Calculated properties

At the r2SCAN-D4/SMD//B3LYP-D4 with no outer waters level, the aqueous half-reaction [CrO2F4]²⁻ + 3 H⁺ + 3 e⁻ ⇌ [CrF4(OH)(H2O)]²⁻ (remark: the same calculation in ωB97M-V/SMD missed its lab check; the method's mean absolute error on like measurements is 0.26 V) shows a standard potential E° vs. SHE of 1.14 V.

At the ωB97M-V/SMD//B3LYP-D4 with no outer waters level, the aqueous half-reaction [Ni(OH)2(H2O)4]⁺ + H⁺ + e⁻ ⇌ [Ni(OH)(H2O)5]⁺ (remark: this method missed its lab check; the method's mean absolute error on like measurements is 0.49 V) shows a standard potential E° vs. SHE of 2.42 V.

According to r2SCAN-D4/SMD//B3LYP-D4 with 12 explicit outer waters, the aqueous half-reaction [VCl2(H2O)4]⁺ + e⁻ ⇌ [VCl2(H2O)4] (remark: the method's mean absolute error on like measurements is 0.30 V) has a standard potential E° vs. SHE of -0.39 V.

According to ωB97M-V/SMD//B3LYP-D4 with 12 explicit outer waters, the aqueous ([TeO(OH)₅]⁻ + 2 H⁺)/([TeO₂(OH)(H₂O)]⁻ + 2 H₂O) half-cell (n = 2) (remark: the method's mean absolute error on like measurements is 0.19 V) has a standard potential E° vs. SHE of 0.93 V.

According to ωB97M-V/SMD//B3LYP-D4 with 12 explicit outer waters, the redox pair [IrCl₃(H₂O)₃]⁺/[IrCl₃(H₂O)₃]⁰ (aqueous, n = 1) (remark: the method's mean absolute error on like measurements is 0.19 V) has a standard potential E° vs. SHE of 1.76 V.

At the ωB97M-V/SMD//B3LYP-D4 with 12 explicit outer waters level, the redox pair [Mo(OH)₃(H₂O)₃]⁺/[Mo(OH)₃(H₂O)₃]⁰ (aqueous, n = 1) (remark: the method's mean absolute error on like measurements is 0.19 V) shows a standard potential E° vs. SHE of -0.40 V.

According to r2SCAN-D4/SMD//B3LYP-D4 with 12 explicit outer waters, the aqueous half-reaction [SeO2(OH)2] + 2 H⁺ + 2 e⁻ ⇌ [SeO(OH)2] + H2O (remark: the method's mean absolute error on like measurements is 0.30 V; a structure keeps a stray imaginary mode; a species often fell apart among outer waters) has a standard potential E° vs. SHE of 0.96 V.

According to ωB97M-V/C-PCM//B3LYP-D4 with no outer waters and a literature proton hydration energy, the aqueous half-reaction [RuF(OH)2(H2O)3]⁺ + e⁻ ⇌ [RuF(OH)2(H2O)3] (remark: the same calculation in ωB97M-V/SMD missed its lab check) has a standard potential E° vs. SHE of 1.08 V.

At the ωB97M-V/C-PCM//B3LYP-D4 with no outer waters level, the one-electron reduction of [VO₂(H₂O)₄]⁺ to [VO(OH)(H₂O)₄]⁺ with uptake of one H⁺ in water (remark: the same calculation in ωB97M-V/SMD missed its lab check) shows a standard potential E° vs. SHE of 1.17 V.

According to PBE0-D3(BJ)/SMD//B3LYP-D4 with no outer waters and a literature proton hydration energy, the aqueous half-reaction [VOF4(H2O)]⁻ + e⁻ ⇌ [VOF4]²⁻ + H2O (remark: the same calculation in ωB97M-V/SMD missed its lab check; the method's mean absolute error on like measurements is 0.38 V) has a standard potential E° vs. SHE of 0.53 V.

At the ωB97M-V/SMD//B3LYP-D4 with no outer waters level, the aqueous half-reaction [Ce(OH)(H2O)7]³⁺ + H⁺ + e⁻ ⇌ [Ce(H2O)8]³⁺ (remark: this method missed its lab check; the method's mean absolute error on like measurements is 0.49 V) shows a standard potential E° vs. SHE of 2.22 V.

At the PBE0-D3(BJ)/SMD//B3LYP-D4 with 12 explicit outer waters level, the aqueous half-reaction [Cu(C6H4NO2)(H2O)4]⁺ + e⁻ ⇌ [Cu(C6H4NO2)(H2O)] + 3 H2O (ligand, in any protonation state: picolinate) (remark: the method's mean absolute error on like measurements is 0.19 V) shows a standard potential E° vs. SHE of 0.16 V.